DFT results

According to HSE06 on r2SCAN geometries, an O atom (bonded to 1 In and 3 Zn; 2.89 Å from the defect) at interstitial H (charge -1; as H on metal; nearest metals Zn at 1.6 Å, In at 1.9 Å, Zn at 2.5 Å, Ga at 3.5 Å and Ga at 3.5 Å) in glassy InGaZnO4 (remark: such values missed their lab check; a learned potential made the glass; usually not the lowest form at this charge) has a ¹⁷O quadrupole coupling C_Q (eQV_zz/h) of -2.27 MHz.

At the LAK on r2SCAN geometries level, an O atom (bonded to 3 Ga; 2.83 Å from the defect) at interstitial H (charge +1; as a hydroxyl; nearest metals Ga at 2.4 Å, Ga at 2.4 Å, Ga at 2.8 Å, Zn at 2.9 Å and Ga at 3.0 Å) in amorphous Ga-Zn mixed oxide with a molar Ga-to-Zn ratio of 5:1 (remark: such values missed their lab check; a learned potential made the glass) shows a ¹⁷O quadrupole coupling C_Q (eQV_zz/h) of 5.46 MHz.

According to DFT (r2SCAN), an O atom (bonded to 1 In and 3 Zn; 3.88 Å from the defect) at an O vacancy (charge 0; the missing O was bonded to 3 In and 1 Zn; nearest metals In at 1.8 Å, In at 2.0 Å, Zn at 2.5 Å, In at 2.7 Å and In at 3.5 Å) in amorphous In-Zn mixed oxide with a molar In-to-Zn ratio of 1:3 (remark: such values missed their lab check; a learned potential made the glass; it may ionize in a larger cell) has a ¹⁷O quadrupole coupling C_Q (eQV_zz/h) of 2.29 MHz and an asymmetry parameter of the nuclear quadrupole interaction of 0.84.

According to HSE06 on r2SCAN geometries, an O atom (bonded to 1 In, 1 Ga and 2 Zn at 1.86 to 2.25 Å) in amorphous In-Ga-Zn oxide (In:Ga:Zn = 2:1:2) (defect-free, quenched sample 7) (remark: such values missed their lab check; a learned potential made the glass) has a ¹⁷O quadrupole coupling C_Q (eQV_zz/h) of 1.74 MHz.

At the DFT (r2SCAN) level, an O atom (bonded to 2 Ga and 1 Zn; to 2 Ga and 2 Zn without the defect; 1.92 Å from the defect) at an O vacancy (charge +2; the missing O was bonded to 1 Ga and 3 Zn; nearest metals Ga at 2.0 Å, Zn at 2.1 Å, Zn at 2.7 Å, Zn at 2.8 Å and Ga at 3.4 Å) in amorphous In-Ga-Zn-O (In:Ga:Zn = 1:3:6) (remark: such values missed their lab check; a learned potential made the glass) shows a ¹⁷O quadrupole coupling C_Q (eQV_zz/h) of 5.91 MHz and an asymmetry parameter of the nuclear quadrupole interaction of 0.81.

According to HSE06 on r2SCAN geometries, an O atom (bonded to 1 In and 2 Ga at 1.87 to 2.13 Å) in amorphous In-Ga mixed oxide with a molar In-to-Ga ratio of 1:5 (melt-quench model no. 8, without defects) (remark: such values missed their lab check; a learned potential made the glass) has a ¹⁷O quadrupole coupling C_Q (eQV_zz/h) of 5.55 MHz.

According to LAK on r2SCAN geometries, an O atom (bonded to 2 In and 2 Zn; to 3 In and 2 Zn without the defect; 3.25 Å from the defect) at interstitial H (charge +1; as a hydroxyl; nearest metals Ga at 2.3 Å, In at 2.5 Å, Ga at 2.8 Å, In at 2.9 Å and Zn at 3.0 Å) in amorphous In-Ga-Zn-O (In:Ga:Zn = 5:1:3) (remark: such values missed their lab check; a learned potential made the glass; includes a lasting rearrangement of the glass; the sign means little, as η is near 1) has a ¹⁷O quadrupole coupling C_Q (eQV_zz/h) of -1.73 MHz.

At the HSE06 on r2SCAN geometries level, an O atom (of a hydroxyl; neighbours Zn at 2.05 Å (which has 5 O), In at 2.17 Å (6 O), Zn at 2.38 Å (5 O); H at 0.966 Å; 0.97 Å from the defect) at interstitial H (charge -1; as a hydroxyl; nearest metals Zn at 2.5 Å, In at 2.8 Å, Zn at 2.9 Å, Zn at 3.1 Å and In at 3.1 Å) in amorphous In-Zn mixed oxide with a molar In-to-Zn ratio of 1:2 (remark: such values missed their lab check; a learned potential made the glass; it may ionize in a larger cell; metals trap two of the electrons, and in HSE06 such forms are almost never as stable as charge +1) shows a ¹⁷O quadrupole coupling C_Q (eQV_zz/h) of -7.24 MHz and an asymmetry parameter of the nuclear quadrupole interaction of 0.23.